First-principles data

| Crystal | Space group | experimental value | Method | Remark | Formation energy [eV per atom] |
|---|---|---|---|---|---|
| Sc2HfRu3Si3 | Amm2 | - | mBEEF | - | -0.93 |
| K$_{2}$TeBr$_{4}$I$_{2}$ | I4/mmm, No. 139 | - | DFT-HSE06 | - | -1.03 |
| CsScCdF$_{6}$ | P312, No. 149 | - | optB88-vdW | - | -3.49 |
| β1-trinickel silicide | - | formation enthalpy -35.5 kcal/mol (298 K) | r²SCAN+rVV10 | - | -0.45 |
| ZrAu$_{2}$Ga | I4/mmm, No. 139 | - | DFT-HSE06 | doubtful: it includes the strain energy of another functional's geometry | -0.46 |
| Pt$_{2}$CuAl | I4/mmm, No. 139 | - | DFT-PBEsol | - | -0.72 |
| HfNb$_{3}$CN$_{3}$ | Pm-3m, No. 221 | - | DFT-HSE06 | - | -1.14 |
| InGa3P2Bi2 | Amm2 | - | DFT-PBEsol | - | -0.03 |
| Pd2Cd5Au | Cmmm | - | DFT-PBEsol | - | -0.26 |
| MnP-type zirconium monotelluride | - | - | r²SCAN+SOC | - | -1.01 |
| ScIn$_{2}$AlN$_{4}$ | P2/m, No. 10 | - | TM | - | -0.67 |
| InAl$_{3}$BAs$_{5}$ | R3m, No. 160 | - | DFT-HSE06 | doubtful: it includes the strain energy of another functional's geometry | -0.29 |
| TaNbWMo$_{3}$ | Pm, No. 6 | - | LAK | doubtful: it includes the strain energy of another functional's geometry | -0.10 |
| In$_{5}$As$_{4}$Sb | I-4m2, No. 119 | - | DFT-PBEsol | - | -0.16 |
| ScLa$_{2}$ | C2/c, No. 15 | - | DFT-PBEsol | - | 0.07 |
| Ca$_{4}$GeTe$_{5}$ | I4, No. 79 | - | AM05 | doubtful: it includes the strain energy of another functional's geometry | -1.29 |
| LuCoZn | Imma | - | PET-OMat-S (machine-learned potential) | - | -0.28 |
| Pd$_{3}$PtTe$_{4}$ | C2/m, No. 12 | - | DFT-PBEsol | - | -0.34 |
| Ti4PdPt3Ge4 | P-43m | - | DFT-HSE06 | - | -0.97 |
| MnIn$_{2}$ | P4/mmm, No. 123 | - | DFT-HSE06 | - | 0.03 |
| Na2TlTaSe4 | I-42m | - | r²SCAN+D3(BJ)-ATM | - | -1.01 |
| beta-K2SO4-type barium orthosilicate | - | formation enthalpy -2287.8 kJ/mol (298 K) | DFT-r2SCAN | - | -3.26 |
| Li$_{2}$BaSnTe$_{2}$Se$_{2}$ | Fmm2, No. 42 | - | DFT-PBEsol | - | -1.02 |
| Ba$_{2}$SrIn | P4/mmm, No. 123 | - | DFT-r2SCAN | - | -0.29 |
| TaWMoP$_{3}$ | Cm, No. 8 | - | PET-MAD-S 1.6 (machine-learned potential) | - | -0.68 |
| beta-TaNO | - | - | DFT-PBEsol | doubtful: two programs disagree under PBEsol | -2.04 |
| VPd | P4/mmm, No. 123 | - | RPA@r²SCAN | - | -0.26 |
| ZrMoC$_{2}$ | R3m, No. 160 | - | mBEEF | - | -0.44 |
| Ti3MoIr2 | Cmmm | - | DFT-PBEsol | - | -0.74 |
| Ta$_{2}$WZrSe$_{8}$ | P3m1, No. 156 | - | rVV10 | - | -0.73 |
| LaCuSi$_{2}$ | R-3m, No. 166 | - | vdW-DF3-opt1 | doubtful: it includes the strain energy of another functional's geometry | -0.49 |
| Ta$_{5}$Si | R-3m, No. 166 | Ta5Si (phase not stated): formation enthalpy -135 kJ/mol (298 K) | DFT-PBEsol | - | -0.08 |